DFT-PBEsol predicts that the band of the Si-O stretch of O bonded to Hf and Si (mixed with the Si-O stretch of OH bonded to Si; one mode per cell) at the reacting site after the step O-Hf(OMe)3* → O-HfH(OMe)2* + H2C=O (earlier: Hf(OMe)4 monomer binds at O-H and loses OMe as MeOH) on hydroxylated (101) face of α-cristobalite SiO₂ with 4.9 OH nm⁻² present as single silanols (in-plane cell area of 1.6 nm²) (remark: not checked against measurements; another conformer than in r2SCAN+rVV10; the product may have lower forms; rough, from few k-points) has an infrared intensity (per cell, summed over both in-plane directions) of 220 km/mol.